compound	symmetry	case	theory	remark	result
ScTa5	Cmmm, No. 65	-	vdW-DF	-	N(E) within ~0.2 eV of E_F 1.517 states/eV per atom
Ta3CN2	P-62m, No. 189	-	HISS	-	N(E) within ~0.2 eV of E_F 0.418 states/eV per atom
BaAuZn2Ga	I4mm, No. 107	-	BLYP	-	N(E) within ~0.2 eV of E_F 0.517 states/eV per atom
MgLaCu2P2	P-3m1, No. 164	-	HSE06	-	N(E) within ~0.2 eV of E_F 0.228 states/eV per atom; Hill-averaged shear modulus G_H 38.85 GPa; polycrystalline Young's modulus (Hill) 101.7 GPa; elastic modulus C11 200.4 GPa; elastic modulus C12 62.63 GPa; elastic modulus C13 55.45 GPa
RhPd2Sn	P4/mmm, No. 123	on the lattice of RhNi2Sn	WC	-	N(E) within ~0.2 eV of E_F 0.814 states/eV per atom; mean Fermi speed 3.256 10⁵ m/s
Mg2La3Sn	Cmmm, No. 65	-	HSE06	-	N(E) within ~0.2 eV of E_F 0.780 states/eV per atom
Ti2VSi2Ge	Cmmm, No. 65	-	LDA	-	N(E) within ~0.2 eV of E_F 0.646 states/eV per atom
Mg6GaSn	Amm2, No. 38	-	HISS	doubtful: the k-mesh, or the interpolation on it, may be too coarse	N(E) within ~0.2 eV of E_F 0.362 states/eV per atom
Zr6PdSb	Pm-3, No. 200	on the lattice of Ti6PdSb	r2SCAN	doubtful	N(E) within ~0.2 eV of E_F 0.503 states/eV per atom
In2Sb	P6_3/mmc, No. 194	on the lattice of In2Bi	r²SCAN+SOC	doubtful	N(E) within ~0.2 eV of E_F 0.378 states/eV per atom
ordered HfGa0.5Al1.5	R-3m, No. 166	-	r2SCAN	-	N(E) within ~0.2 eV of E_F 0.301 states/eV per atom; intraband plasma frequency ω_p (isotropic average) 2.228 eV; ħω_p,ab 2.169 eV; unscreened plasma frequency along c 2.341 eV; bulk resistivity × MFP, directional mean 41.45 10⁻¹⁶ Ω m²; in-plane ρλ product 41.36 10⁻¹⁶ Ω m²
platinum digermanide	Pnnm, No. 58	+2% biaxial strain in the (001) plane	optB86b-vdW	-	N(E) within ~0.2 eV of E_F 0.383 states/eV per atom
CdGeN2	R3m	on the lattice of ZnGeN2	LDA	-	N(E) within ~0.2 eV of E_F 0.089 states/eV per atom
Y6O	P-31m, No. 162	on the lattice of Sc6O	r2SCAN	-	N(E) within ~0.2 eV of E_F 1.067 states/eV per atom
Co4ZrTaSi4	Cmmm, No. 65	+1.6% biaxial strain in the (001) plane, other dimensions held	MS-B86bl	-	N(E) within ~0.2 eV of E_F 0.421 states/eV per atom; strain-induced change in total energy 10.21 meV/atom; avg. in-plane stress (+ = tension) 7.772 GPa
Sn3Ge2C	I-4m2, No. 119	-1% uniaxial strain along [001]	OFR2	-	N(E) within ~0.2 eV of E_F 0.132 states/eV per atom